Relaxed structures from a DFT study of interstitial W in Mg3CdTe4 (P-43m)

They can include metastable forms and reference structures, such as a clean host or a free molecule. Learned potentials proposed many of the starting structures, and made any amorphous part.

A periodic cell (Cd6Mg18Te24W, charge +1, net moment 5 μB), relaxed in r2SCAN+rVV10 with forces of up to 0.11 eV/Å left:
49
Lattice="6.4584 -6.4584 6.4584 6.4584 -6.4584 -6.4584 6.4584 12.9167 0" pbc="T T T"
Te 7.824 -4.816 -4.835
Te 11.23 4.841 -4.795
Te 8.195 1.518 -4.749
Mg 9.85 -0.185 -3.301
Mg 6.557 3.228 -3.269
Mg 9.609 -6.183 -3.195
Mg 6.252 -3.259 -3.202
Mg 12.904 3.272 -3.219
Mg 9.695 6.523 -3.205
Mg 12.984 -3.384 -2.985
Te 8.269 -1.9 -1.791
Te 11.173 -11.172 -1.7
Te 8.073 -7.986 -1.676
Te 11.333 1.533 -1.688
Te 4.834 1.646 -1.714
Te 8.183 4.775 -1.656
Te 14.621 -1.667 -1.609
Te 11.174 8.154 -1.492
Te 11.276 -4.861 -1.396
Cd 6.816 -0.132 -0.392
Cd 19.172 0.022 -0.074
Mg 9.787 3.186 -0.051
Cd 12.982 -0.017 0.001
Mg 2.989 3.116 -0.044
Mg 16.052 3.298 -0.02
Cd 6.583 6.404 -0.04
Cd 12.883 6.471 0.015
Mg 16.168 -3.28 0.057
Mg 3.143 -3.063 0.059
Cd 12.916 -6.527 0.173
Mg 9.703 -3.265 0.201
W 5.255 1.67 1.199
Te 4.978 4.524 1.517
Te 4.814 -1.252 1.555
Te 8.175 1.588 1.614
Te 14.546 1.655 1.641
Te 11.283 4.793 1.64
Te 8.073 8.125 1.647
Te 11.147 -8.071 1.701
Te 7.93 -4.733 1.713
Te 11.343 -1.613 1.677
Mg 9.532 -6.418 3.233
Mg 6.318 -3.034 3.221
Mg 9.676 6.458 3.19
Mg 9.743 -0.046 3.3
Mg 12.89 3.195 3.253
Te 8.036 -1.592 4.843
Te 14.439 4.874 4.842
Te 11.309 1.582 4.895

A periodic cell (Cd6Mg18Te24W, charge +3, net moment 3 μB), relaxed in r2SCAN+rVV10 with forces of up to 0.12 eV/Å left:
49
Lattice="6.4584 -6.4584 6.4584 6.4584 -6.4584 -6.4584 6.4584 12.9167 0" pbc="T T T"
Te 8.309 -4.856 -4.889
Te 11.364 4.884 -4.793
Mg 6.433 -3.273 -3.298
Mg 9.692 -0.037 -3.325
Mg 12.848 3.149 -3.221
Mg 6.457 3.239 -3.212
Mg 9.727 6.492 -3.223
Mg 9.428 -6.65 -3.03
Mg 13.118 -3.028 -3.029
Te 11.276 -4.844 -1.897
Te 8.193 -1.777 -1.782
Te 8.119 4.81 -1.704
Te 4.866 -4.804 -1.603
Te 11.21 1.533 -1.635
Te 14.671 -1.512 -1.481
Te 14.411 4.667 -1.491
Te 4.797 1.635 -1.432
Cd 6.627 -0.242 -0.236
Mg 3.034 3.442 -0.19
Mg 9.632 3.219 -0.069
Cd 6.555 6.456 -0.102
Mg 9.613 9.678 -0.054
Cd 12.903 -6.446 -0.035
Mg 9.689 -3.291 -0.024
Mg 16.209 -3.209 0.091
Cd 12.891 0.035 0.075
Mg 16.149 3.179 0.078
Cd 12.811 6.391 0.08
Te 11.295 -8.043 1.622
Te 8.083 -4.848 1.604
Te 14.509 -4.837 1.614
Te 11.244 -1.693 1.616
Te 4.738 -1.412 1.598
W 4.833 1.602 1.579
Te 7.836 1.638 1.594
Te 4.89 4.595 1.572
Te 8.082 8.072 1.642
Te 14.533 1.626 1.696
Te 11.175 4.738 1.67
Mg 6.427 -3.217 3.134
Mg 9.645 -6.474 3.245
Mg 9.684 0.019 3.16
Mg 12.848 3.176 3.244
Mg 9.734 6.504 3.247
Te 7.972 -1.523 4.661
Te 4.876 -4.754 4.83
Te 14.533 4.785 4.759
Te 11.217 1.579 4.861
Cd 12.934 6.401 6.349

A periodic cell (Cd6Mg18Te24W, charge +5, net moment 1 μB), relaxed in r2SCAN+rVV10 with forces of up to 0.32 eV/Å left:
49
Lattice="6.4584 -6.4584 6.4584 6.4584 -6.4584 -6.4584 6.4584 12.9167 0" pbc="T T T"
Te 8.138 -4.784 -4.756
Te 11.165 -1.734 -4.83
Te 11.238 4.807 -4.749
W 9.672 -3.242 -3.283
Mg 9.713 0.314 -3.274
Mg 9.676 -6.791 -3.214
Mg 6.102 -3.288 -3.227
Mg 12.903 3.229 -3.237
Mg 9.62 6.438 -3.22
Te 11.236 -4.724 -1.784
Te 8.149 -1.718 -1.785
Te 4.844 1.552 -1.738
Te 11.274 -11.235 -1.619
Te 14.596 -1.571 -1.591
Te 11.337 1.638 -1.607
Te 8.079 4.753 -1.619
Te 14.479 4.792 -1.589
Te 11.212 8.005 -1.57
Te 8.106 11.228 -1.624
Mg 3.161 3.168 -0.353
Cd 6.836 6.826 -0.338
Mg 16.151 -3.194 0.014
Cd 12.97 0.037 0.016
Mg 16.034 3.136 -0.007
Mg 9.773 3.28 -0.022
Cd 12.849 6.396 0.03
Mg 9.636 9.628 0.013
Mg 9.678 -3.237 0.233
Cd 13.195 -6.814 0.345
Cd 6.154 0.341 0.344
Te 11.145 -8.104 1.587
Te 8.046 -4.877 1.604
Te 14.463 -4.748 1.6
Te 4.859 -1.72 1.587
Te 11.304 -1.591 1.603
Te 8.21 1.618 1.59
Te 14.519 1.62 1.691
Te 11.275 4.811 1.68
Te 8.104 8.094 1.718
Mg 9.582 -6.496 3.217
Mg 6.457 -3.311 3.208
Mg 12.864 -3.159 3.232
Mg 9.759 0 3.233
Mg 12.886 3.211 3.227
Mg 6.783 3.309 3.171
Mg 9.735 6.461 3.233
Te 8.023 -1.586 4.721
Te 11.232 1.65 4.856
Cd 12.522 6.064 6.111

A periodic cell (Cd6Mg18Te24W, charge +2, net moment 2 μB), relaxed in r2SCAN+rVV10:
49
Lattice="6.4584 -6.4584 6.4584 6.4584 -6.4584 -6.4584 6.4584 12.9167 0" pbc="T T T"
Te 11.367 4.703 -4.95
Te 8.018 -4.889 -4.841
Te 8.133 1.66 -4.833
Te 11.156 -1.784 -4.687
Mg 9.802 6.302 -3.46
Mg 6.355 -3.244 -3.305
Mg 12.959 3.153 -3.318
Mg 9.646 -6.435 -3.185
Mg 9.605 -0.018 -3.17
Te 14.583 -1.592 -1.663
Te 4.832 1.639 -1.666
Te 11.304 1.627 -1.673
Te 14.493 4.783 -1.665
Te 8.059 5.044 -1.67
W 8.069 8.075 -1.675
Te 11.043 8.075 -1.67
Te 8.159 11.117 -1.653
Te 11.28 -4.832 -1.616
Te 7.997 -1.71 -1.648
Mg 16.16 -3.266 -0.086
Mg 9.691 3.275 -0.092
Cd 12.866 6.451 -0.052
Mg 9.677 -9.666 -0.001
Cd 12.957 -6.437 -0.02
Mg 9.63 -3.279 -0.024
Cd 6.496 0.04 -0.03
Cd 12.872 -0.045 -0.003
Mg 3.178 3.155 -0.018
Mg 3.415 -3.039 0.143
Cd 6.202 6.242 0.178
Te 8.105 8.071 1.351
Te 11.279 -8.071 1.563
Te 8.02 -4.861 1.625
Te 11.252 -1.679 1.575
Te 8.15 1.686 1.586
Te 11.222 4.861 1.572
Te 4.931 -1.517 1.75
Te 14.557 1.6 1.732
Mg 9.744 0.003 3.14
Mg 12.883 3.349 3.074
Mg 9.716 -6.463 3.157
Mg 12.909 -3.192 3.175
Mg 9.673 6.501 3.157
Mg 6.517 -3.204 3.292
Mg 6.51 3.173 3.276
Te 8.181 -1.577 4.828
Te 11.491 1.605 4.779
Te 11.256 8.096 4.796
Cd 12.91 6.425 6.368

A periodic cell (Cd6Mg18Te24W, net moment 4 μB), relaxed in r2SCAN+rVV10:
49
Lattice="6.4584 -6.4584 6.4584 6.4584 -6.4584 -6.4584 6.4584 12.9167 0" pbc="T T T"
Cd 12.854 6.438 -6.423
Te 8.098 -4.83 -4.891
Te 11.247 4.792 -4.828
Te 8.4 1.895 -4.528
W 6.578 -0.085 -3.842
Mg 9.665 -6.48 -3.308
Mg 6.486 -3.37 -3.181
Mg 9.805 -0.032 -3.17
Mg 12.899 3.218 -3.232
Mg 6.453 3.293 -3.186
Mg 9.697 6.435 -3.204
Te 11.259 -4.81 -1.796
Te 8.102 -8.096 -1.67
Te 14.548 -1.651 -1.679
Te 8.052 -1.613 -1.654
Te 4.859 1.585 -1.656
Te 11.376 1.593 -1.567
Te 8.076 4.868 -1.577
Te 11.318 7.992 -1.568
Te 8.024 11.269 -1.584
Cd 12.863 -6.39 -0.062
Mg 9.744 -3.293 -0.064
Mg 16.183 -3.235 -0.117
Mg 9.706 3.214 -0.052
Mg 16.157 3.2 -0.096
Mg 3.176 3.28 -0.07
Mg 9.685 9.654 -0.054
Cd 6.465 6.502 0.044
Cd 6.447 -0.008 0.09
Cd 13.009 -0.027 0.052
Cd 12.941 6.366 0.055
Te 8.132 -4.847 1.592
Te 4.805 -1.691 1.61
Te 11.298 -1.675 1.58
Te 8.134 1.632 1.609
Te 14.618 1.633 1.635
Te 4.812 4.814 1.584
Te 8.109 8.115 1.649
Te 11.275 4.767 1.652
Te 11.048 -8.372 1.932
Mg 6.471 3.238 3.146
Mg 6.489 -3.261 3.173
Mg 9.707 -0.047 3.174
Mg 12.942 3.195 3.217
Mg 9.694 6.445 3.205
Mg 9.603 -6.471 3.292
Te 8.07 -1.625 4.728
Te 4.852 -4.849 4.78
Te 11.299 1.581 4.778

A periodic cell (Cd6Mg18Te24W, net moment 4 μB), relaxed in r2SCAN+rVV10:
49
Lattice="6.4584 -6.4584 6.4584 6.4584 -6.4584 -6.4584 6.4584 12.9167 0" pbc="T T T"
Cd 12.922 6.403 -6.4
Te 8.127 -4.904 -4.792
Te 11.296 -1.603 -4.848
Te 8.093 1.639 -4.767
Te 11.272 4.777 -4.778
Mg 9.819 -6.524 -3.275
Mg 6.471 -3.334 -3.218
Mg 12.953 3.238 -3.187
Mg 9.688 6.404 -3.179
Mg 12.872 -3.121 -3.086
Mg 9.646 -0.01 -3.149
Te 4.585 1.895 -1.829
Te 8.143 -1.783 -1.661
Te 8.183 -8.108 -1.634
Te 11.288 -4.837 -1.607
Te 17.77 1.584 -1.576
Te 11.266 1.668 -1.624
Te 11.301 8.021 -1.603
Te 14.535 -1.541 -1.532
Te 8.022 4.79 -1.542
Te 8.111 11.215 -1.54
Mg 9.731 -9.709 0.034
Cd 6.594 -6.437 -0.007
Mg 16.109 -3.225 0.024
Cd 6.606 -0.053 -0.04
Mg 9.778 3.305 0.046
Cd 6.468 6.592 0.024
Cd 12.894 -6.424 0.063
Mg 9.725 -3.266 0.052
Cd 12.94 0.141 0.052
Mg 3.117 3.266 0.051
Mg 9.749 9.623 0.06
W 6.329 2.608 0.231
Te 4.927 -1.731 1.625
Te 11.284 -1.544 1.591
Te 11.393 4.898 1.638
Te 11.329 -8.134 1.682
Te 8.174 -4.866 1.703
Te 14.597 1.665 1.726
Te 8.131 8.077 1.708
Te 8.373 1.98 1.993
Mg 12.89 -3.153 3.167
Mg 9.691 -6.587 3.284
Mg 6.482 -3.305 3.269
Mg 9.687 -0.083 3.306
Mg 12.918 3.249 3.268
Mg 9.731 6.417 3.27
Te 11.258 1.654 4.841
Te 8.008 -1.607 4.874

A periodic cell (Cd6Mg18Te24W), relaxed in r2SCAN+rVV10 with forces of up to 0.23 eV/Å left:
49
Lattice="6.4584 -6.4584 6.4584 6.4584 -6.4584 -6.4584 6.4584 12.9167 0" pbc="T T T"
Cd 6.515 -6.431 -6.394
Te 8.202 -4.795 -4.867
Te 8.543 2.058 -4.828
Te 11.366 4.867 -4.767
W 6.889 0.4 -3.783
Mg 9.668 -0.092 -3.302
Mg 9.611 -6.481 -3.168
Mg 6.416 -3.427 -3.209
Mg 12.911 -3.263 -3.216
Mg 12.907 3.163 -3.179
Mg 9.615 6.372 -3.206
Te 11.255 -4.848 -1.651
Te 14.534 -1.593 -1.681
Te 7.784 -1.517 -1.703
Te 4.964 1.296 -1.698
Te 7.974 4.753 -1.655
Te 11.273 1.52 -1.637
Te 17.756 1.581 -1.589
Te 14.527 4.777 -1.563
Te 11.231 7.957 -1.589
Mg 16.44 -2.98 -0.264
Mg 9.631 -3.139 -0.17
Mg 3.364 3.151 -0.168
Mg 9.634 3.155 -0.091
Mg 9.653 9.664 -0.065
Mg 9.82 -9.61 0.025
Cd 13.036 -6.412 -0.027
Cd 12.972 0.029 0.049
Cd 6.477 6.427 0.045
Cd 12.879 6.378 0.075
Cd 6.349 -0.145 0.37
Te 8.097 -4.786 1.54
Te 11.226 -1.631 1.551
Te 14.649 1.654 1.62
Te 4.833 4.727 1.589
Te 11.204 4.739 1.629
Te 8.082 8.096 1.625
Te 8.096 1.615 1.67
Te 4.665 -1.808 1.808
Te 11.313 -8.107 1.855
Mg 12.818 -3.288 3.131
Mg 9.542 -6.5 3.205
Mg 9.679 -0.043 3.216
Mg 12.914 3.166 3.163
Mg 9.688 6.477 3.199
Mg 6.468 -3.332 3.251
Te 8.114 -1.712 4.778
Te 11.336 1.556 4.771
Te 14.449 4.788 4.82

A periodic cell (Cd6Mg18Te24W, net moment 2 μB), relaxed in r2SCAN+rVV10 with forces of up to 0.15 eV/Å left:
49
Lattice="6.4584 -6.4584 6.4584 6.4584 -6.4584 -6.4584 6.4584 12.9167 0" pbc="T T T"
Cd 12.873 6.434 -6.424
Te 8.116 -4.836 -4.885
Te 11.253 4.797 -4.823
Te 8.349 1.893 -4.585
W 6.658 -0.155 -3.779
Mg 9.665 -6.48 -3.276
Mg 6.501 -3.323 -3.222
Mg 9.74 -0.061 -3.231
Mg 12.894 3.201 -3.238
Mg 9.697 6.444 -3.209
Te 11.287 -4.843 -1.74
Te 14.545 -1.631 -1.673
Te 4.896 1.548 -1.674
Te 14.543 4.811 -1.665
Te 8.033 -1.607 -1.604
Te 11.33 1.573 -1.615
Te 8.075 4.861 -1.597
Te 11.328 8.025 -1.6
Te 8.04 11.279 -1.599
Mg 9.746 -3.292 -0.054
Mg 16.189 -3.211 -0.117
Mg 3.204 3.248 -0.083
Mg 9.709 3.216 -0.066
Mg 16.14 3.188 -0.095
Mg 9.689 9.658 -0.061
Cd 12.898 -6.424 -0.008
Cd 12.976 -0.005 0.034
Cd 12.932 6.391 0.037
Cd 6.468 6.485 0.037
Cd 6.445 0.004 0.155
Te 8.118 -4.83 1.594
Te 4.79 -1.694 1.633
Te 11.282 -1.657 1.586
Te 14.597 1.632 1.636
Te 8.146 1.656 1.633
Te 4.821 4.789 1.584
Te 11.276 4.774 1.635
Te 8.11 8.111 1.634
Te 11.059 -8.332 1.88
Mg 6.482 -3.253 3.196
Mg 12.901 -3.172 3.247
Mg 9.701 -0.035 3.196
Mg 6.468 3.235 3.182
Mg 12.937 3.207 3.219
Mg 9.696 6.447 3.196
Mg 9.615 -6.461 3.258
Te 8.077 -1.629 4.75
Te 11.304 1.592 4.788
Te 11.309 8.06 4.788

A periodic cell (Cd6Mg18Te24W, charge +2, net moment 2 μB), relaxed in r2SCAN+rVV10:
49
Lattice="6.4584 -6.4584 6.4584 6.4584 -6.4584 -6.4584 6.4584 12.9167 0" pbc="T T T"
Te 8.146 -4.736 -4.852
Te 11.161 -1.514 -4.918
Te 11.388 4.975 -4.698
Mg 9.757 -6.4 -3.288
Mg 9.629 0.11 -3.3
Mg 6.496 -3.249 -3.173
Mg 12.976 3.281 -3.161
Mg 9.654 6.524 -3.177
Te 8.119 -1.56 -1.657
Te 4.835 1.659 -1.672
Te 11.258 1.656 -1.661
Te 8.045 4.819 -1.657
Te 8.178 -7.997 -1.631
Te 4.823 -4.798 -1.597
Te 11.502 -4.795 -1.648
Te 14.567 -1.82 -1.65
Mg 9.704 -3.214 -0.055
Cd 12.894 -0.026 -0.07
Mg 3.213 3.299 -0.098
Cd 6.498 -6.409 -0.006
Cd 6.411 -0.015 -0.005
Mg 16.087 3.183 -0.027
Mg 9.686 3.271 -0.002
Cd 6.433 6.49 -0.041
Mg 9.63 9.667 0.004
Cd 12.678 -6.669 0.193
Mg 16.343 -3.021 0.158
Te 14.52 -4.781 1.359
Te 8.128 -4.767 1.635
Te 11.302 -1.66 1.567
Te 4.788 -1.631 1.589
Te 14.48 1.589 1.61
Te 11.289 4.858 1.572
Te 8.035 1.684 1.726
Te 8.036 8.071 1.655
Te 11.139 -8.215 1.775
Mg 9.74 -0.029 3.048
Mg 6.33 3.404 3.03
Mg 6.422 -3.182 3.174
Mg 12.918 -3.231 3.155
Mg 12.832 3.231 3.161
Mg 9.711 6.434 3.182
Mg 9.596 -6.448 3.299
Te 4.822 -4.817 4.804
Te 8.026 -1.405 4.793
W 8.054 1.642 4.796
Te 11.069 1.67 4.821
Te 14.458 4.77 4.827
Cd 6.507 -6.388 6.446

A periodic cell (Cd6Mg18Te24W, net moment 4 μB), relaxed in r2SCAN+rVV10 with forces of up to 0.13 eV/Å left:
49
Lattice="6.4584 -6.4584 6.4584 6.4584 -6.4584 -6.4584 6.4584 12.9167 0" pbc="T T T"
Cd 12.89 6.352 -6.437
Te 11.188 -1.671 -4.823
Te 8.078 1.643 -4.831
Te 8.025 -4.87 -4.744
Te 11.206 4.847 -4.697
Mg 9.654 -6.464 -3.195
Mg 6.421 -3.234 -3.203
Mg 12.833 -3.248 -3.228
Mg 9.63 -0.01 -3.224
Mg 6.456 3.235 -3.225
Mg 12.838 3.218 -3.183
Mg 9.595 6.498 -3.179
Te 14.521 -1.684 -1.666
Te 4.78 1.659 -1.665
Te 11.236 -4.838 -1.596
Te 8.067 -1.658 -1.607
Te 11.213 1.614 -1.603
Te 14.572 4.74 -1.621
Te 8.05 4.824 -1.588
Te 11.218 8.12 -1.598
Cd 12.897 6.419 -0.167
Cd 12.975 -6.453 -0.064
Cd 12.859 -0.082 -0.065
Cd 6.442 0.048 -0.069
Mg 9.649 -3.247 0.04
Mg 16.154 -3.174 0.043
Mg 3.133 3.139 0.037
Mg 9.646 3.223 0.035
Cd 6.31 6.413 -0.044
Mg 16.13 3.18 0.099
Mg 9.667 9.669 0.143
Te 11.363 -8.097 1.552
Te 7.986 -4.909 1.649
Te 4.812 -1.535 1.595
Te 14.453 1.55 1.578
Te 8.04 1.64 1.645
Te 11.275 4.906 1.646
Te 7.904 8.092 1.571
Te 11.247 -1.656 1.651
Mg 9.776 -6.467 3.139
Mg 9.494 6.474 3.143
Mg 6.425 -3.143 3.165
Mg 9.647 -0.003 3.208
Mg 12.85 3.166 3.187
W 12.944 6.354 3.791
Te 14.874 4.493 4.487
Te 11.028 8.28 4.528
Te 8.107 -1.676 4.797
Te 11.198 1.652 4.809

A periodic cell (Cd6Mg18Te24W, net moment 4 μB), relaxed in r2SCAN+rVV10 with forces of up to 0.17 eV/Å left:
49
Lattice="6.4584 -6.4584 6.4584 6.4584 -6.4584 -6.4584 6.4584 12.9167 0" pbc="T T T"
Te 7.86 -4.937 -4.792
Te 11.198 4.848 -4.789
Te 8.122 1.522 -4.675
Mg 9.923 -0.233 -3.415
Mg 9.675 -6.38 -3.232
Mg 6.276 -3.314 -3.219
Mg 12.844 3.257 -3.189
Mg 9.658 6.531 -3.198
Mg 6.444 3.191 -3.143
Mg 12.917 -3.316 -2.952
Te 8.448 -2.086 -1.992
Te 4.492 1.758 -1.789
Te 11.196 -11.169 -1.703
Te 11.213 1.548 -1.659
Te 8.039 -8.033 -1.64
Te 8.148 4.795 -1.649
Te 14.536 -1.586 -1.525
Te 11.146 8.162 -1.493
Te 11.259 -4.915 -1.443
Cd 7.319 0.115 -0.875
Cd 19.187 0.003 -0.088
Mg 9.628 3.157 0.043
Mg 16.054 3.265 -0.004
Cd 6.617 6.481 -0.007
Cd 12.85 6.479 0.01
Mg 16.066 -3.261 0.099
Mg 3.251 -2.973 0.142
Cd 12.88 0.051 0.058
Mg 2.991 3.105 0.089
Cd 12.889 -6.509 0.175
Mg 9.71 -3.302 0.169
W 5.808 1.682 0.672
Te 5.079 4.493 1.436
Te 4.976 -1.139 1.454
Te 11.232 4.814 1.637
Te 11.146 -8.097 1.72
Te 7.912 -4.744 1.688
Te 11.303 -1.63 1.698
Te 14.493 1.688 1.678
Te 8.105 8.187 1.683
Te 8.266 1.713 1.998
Mg 9.438 -6.495 3.218
Mg 6.299 -2.977 3.16
Mg 9.642 6.459 3.238
Mg 12.795 3.199 3.278
Mg 9.729 -0.144 3.438
Te 7.983 -1.653 4.945
Te 14.415 4.794 4.868
Te 11.26 1.595 4.967

A periodic cell (Cd6Mg18Te24W, net moment 4 μB), relaxed in r2SCAN+rVV10:
49
Lattice="6.4584 -6.4584 6.4584 6.4584 -6.4584 -6.4584 6.4584 12.9167 0" pbc="T T T"
Te 11.4 5.022 -5.013
Te 8.176 1.639 -4.76
Te 8.386 -4.644 -4.45
Mg 12.864 3.366 -3.351
Mg 9.744 6.405 -3.297
Mg 12.9 -3.253 -3.221
Mg 9.763 -0.025 -3.206
Mg 6.39 -3.22 -3.142
Mg 9.804 -6.513 -3.016
Te 17.403 1.836 -1.849
Te 8.328 10.943 -1.846
Te 4.847 1.636 -1.651
Te 11.328 1.693 -1.68
Te 8.128 4.821 -1.664
Te 8.139 -1.66 -1.621
Te 14.521 -1.683 -1.6
Te 14.514 4.808 -1.605
Te 11.334 7.98 -1.608
Te 11.403 -4.856 -1.509
Cd 6.566 0.058 -0.059
Cd 6.464 6.446 -0.068
Mg 9.709 -3.268 0.036
Cd 12.921 0.038 -0.041
Mg 3.264 3.202 0.024
Mg 9.704 3.221 -0.022
Mg 9.746 9.513 0.033
Cd 6.497 -6.492 0.062
Cd 13.07 -6.48 0.063
Mg 16.194 -3.16 0.083
Mg 16.05 3.268 0.1
W 2.393 -0.331 0.325
Te 4.817 -1.55 1.541
Te 11.347 -8.104 1.608
Te 11.295 -1.615 1.616
Te 4.876 4.828 1.613
Te 8.006 8.084 1.613
Te 8.093 -4.84 1.693
Te 8.125 1.645 1.653
Te 14.505 1.607 1.681
Te 11.248 4.826 1.657
Mg 9.738 -6.497 3.233
Mg 6.407 -3.23 3.208
Mg 12.941 -3.205 3.198
Mg 9.666 -0.052 3.231
Mg 12.776 3.143 3.236
Mg 9.534 6.392 3.179
Te 8.09 -1.715 4.821
Te 11.185 1.596 4.862
Cd 6.444 -5.96 5.967

A periodic cell (Cd12Mg36Te48W, charge +2, net moment 2 μB), relaxed in r2SCAN+rVV10:
97
Lattice="6.4584 12.9167 6.4584 6.4584 6.4584 -12.9167 -6.4584 12.9167 -6.4584" pbc="T T T"
Mg 3.019 19.178 -15.926
Te 4.773 14.613 -14.561
Te 1.462 17.642 -14.373
Mg 3.232 22.591 -12.991
Cd 6.37 13.009 -12.876
Mg 3.201 16.112 -12.829
Cd -0.103 19.407 -12.806
Cd 6.429 25.927 -12.825
Te 4.853 11.236 -11.277
Te 8.12 14.517 -11.251
Te 4.844 17.762 -11.306
Te 1.66 21.023 -11.306
Te 8.059 21.002 -11.297
Te 4.82 24.153 -11.324
Te 1.591 14.505 -11.226
Te -1.703 17.708 -11.221
Te 8.114 27.529 -11.228
Mg 6.53 9.671 -9.692
Mg 3.282 12.913 -9.7
Mg 6.469 16.149 -9.68
Mg -0.01 16.151 -9.659
Mg 3.256 19.396 -9.699
Mg 9.666 19.377 -9.673
Mg -0.005 22.592 -9.687
Mg 6.442 22.593 -9.674
Mg 3.206 25.773 -9.709
Mg 9.672 25.824 -9.667
Mg 6.384 29.03 -9.663
Te 4.849 8.087 -8.131
Te 1.684 11.233 -8.138
Te 8.075 11.288 -8.082
Te 4.804 14.57 -8.073
Te 1.655 17.73 -8.127
Te 8.083 17.739 -8.08
Te 4.806 21.015 -8.066
Te 11.292 20.997 -8.06
Te 1.609 24.178 -8.088
Te 8.079 24.19 -8.084
Te 4.767 27.419 -8.095
Te -1.717 14.613 -7.943
Cd 0.108 12.815 -6.589
Mg -3.404 16.329 -6.631
Cd 0 6.453 -6.455
Mg 3.28 9.667 -6.453
Cd -6.41 12.9 -6.479
Mg 3.19 16.156 -6.456
Mg 9.704 16.153 -6.472
Cd 0.022 19.312 -6.486
Cd 6.423 19.347 -6.45
Mg 9.665 22.588 -6.45
Cd 6.429 25.82 -6.464
Mg -3.253 9.733 -6.444
Cd 6.46 12.962 -6.429
Mg 3.188 22.591 -6.437
W -1.556 14.466 -4.892
Te 1.602 8.153 -4.84
Te 4.817 11.301 -4.819
Te -4.559 14.518 -4.832
Te 8.121 14.566 -4.816
Te -1.599 17.473 -4.834
Te 4.779 17.72 -4.805
Te 11.312 17.765 -4.834
Te 1.592 20.958 -4.816
Te 8.069 20.989 -4.824
Te 4.791 24.206 -4.806
Te -1.711 11.462 -4.739
Te 1.469 14.614 -4.744
Mg -0.034 22.586 -3.251
Mg 6.429 22.585 -3.263
Mg 3.191 6.517 -3.247
Mg -0.008 9.73 -3.208
Mg 3.205 12.9 -3.215
Mg 6.457 16.141 -3.232
Mg -3.219 19.292 -3.23
Mg 3.273 19.431 -3.209
Mg 9.673 19.363 -3.239
Mg 3.198 25.822 -3.212
Mg 0.198 16.336 -3.021
Te -1.613 14.521 -1.897
Te 1.477 4.961 -1.707
Te 4.8 14.548 -1.655
Te -1.652 20.974 -1.663
Te 1.625 24.168 -1.656
Te 4.83 8.055 -1.611
Te 1.664 11.249 -1.626
Te 8.084 17.741 -1.634
Te 4.832 21.066 -1.583
Te 1.738 17.89 -1.472
Cd 0.025 12.899 -0.052
Mg 3.253 9.663 0.033
Cd 6.442 12.912 -0.013
Mg 3.263 16.122 0.046
Mg 9.658 16.125 -0.006
Te 4.809 11.298 1.643
Te 8.082 14.537 1.649
Te 4.82 17.758 1.647
Mg 6.416 16.12 3.208

A periodic cell (Cd12Mg36Te48W, net moment 4 μB), relaxed in r2SCAN+rVV10:
97
Lattice="6.4584 12.9167 6.4584 6.4584 6.4584 -12.9167 -6.4584 12.9167 -6.4584" pbc="T T T"
Mg 3.214 19.383 -16.134
Te 1.6 17.753 -14.561
Te 4.813 27.467 -14.558
Mg 3.267 16.177 -13.007
Cd 6.399 6.49 -12.881
Cd 6.468 12.911 -12.9
Mg -3.213 16.124 -12.907
Cd -0.014 19.387 -12.901
Mg 3.231 22.597 -12.915
Cd 6.446 25.839 -12.913
Te 4.827 11.274 -11.276
Te 8.096 14.555 -11.275
Te -1.638 17.742 -11.269
Te 4.831 17.744 -11.307
Te 1.634 21.009 -11.276
Te 4.818 24.19 -11.289
Te 8.085 27.463 -11.273
Te 1.92 14.822 -10.993
W 0.111 12.836 -10.304
Mg 6.469 9.688 -9.686
Mg 9.68 12.909 -9.684
Mg 6.447 16.147 -9.69
Mg 3.229 19.358 -9.697
Mg 9.691 19.385 -9.681
Mg 6.479 22.611 -9.707
Mg 3.222 25.835 -9.715
Mg 9.672 25.806 -9.699
Mg 6.439 29.077 -9.722
Mg 3.331 12.909 -9.615
Mg 0.006 16.232 -9.619
Te 4.775 27.515 -8.182
Te 4.817 8.1 -8.098
Te 1.584 11.326 -8.085
Te 8.096 11.273 -8.085
Te -1.599 14.509 -8.108
Te 8.086 17.747 -8.103
Te 4.842 20.999 -8.12
Te 11.247 21.038 -8.069
Te 1.623 24.213 -8.107
Te 8.068 24.214 -8.133
Te 4.879 14.558 -8.022
Te 1.637 17.803 -8.02
Mg 3.24 9.682 -6.454
Mg 9.678 16.149 -6.47
Mg -3.231 16.151 -6.463
Cd 6.462 19.376 -6.455
Mg 3.21 22.574 -6.533
Mg 9.631 22.657 -6.461
Cd 6.399 25.914 -6.517
Cd 0 6.417 -6.408
Cd 6.497 12.912 -6.422
Mg 3.243 16.164 -6.449
Cd -0.012 19.424 -6.416
Cd -0.014 12.932 -6.346
Te 1.642 8.102 -4.824
Te -1.658 11.264 -4.794
Te 4.82 11.281 -4.824
Te -4.815 14.56 -4.826
Te 1.655 14.575 -4.795
Te 8.096 14.574 -4.813
Te -1.643 17.738 -4.826
Te 4.83 17.758 -4.807
Te 11.241 17.751 -4.819
Te 1.641 21.041 -4.805
Te 8.097 21.007 -4.815
Te 4.583 23.938 -4.53
Mg 3.229 6.468 -3.224
Mg 0.011 9.682 -3.219
Mg 6.45 9.683 -3.23
Mg 3.242 12.915 -3.214
Mg -0.008 16.161 -3.215
Mg 6.464 16.161 -3.216
Mg 3.225 19.387 -3.221
Mg 9.669 19.366 -3.21
Mg -0.002 22.616 -3.214
Mg 6.46 22.487 -3.149
Mg 3.133 25.815 -3.149
Te -1.622 8.062 -1.656
Te 1.638 4.821 -1.638
Te 4.812 8.106 -1.63
Te 1.637 11.285 -1.636
Te -1.637 14.551 -1.64
Te 4.83 14.557 -1.632
Te 1.63 17.749 -1.631
Te 8.096 17.735 -1.602
Te 4.809 20.951 -1.55
Te 1.562 24.2 -1.547
Mg 3.227 9.698 0.009
Cd 0.01 12.93 -0.001
Cd 6.457 12.922 0.012
Mg 3.228 16.149 -0.003
Mg 3.208 22.595 0.012
Te 4.825 11.287 1.642
Te 1.647 14.548 1.624
Te 8.098 14.544 1.653
Te 4.821 17.708 1.657
Mg 6.45 16.128 3.249
